Simulation summary

[r2SCAN+rVV10] Sn₂GeF₈ (C2/m): E_f = -2.56 eV atom⁻¹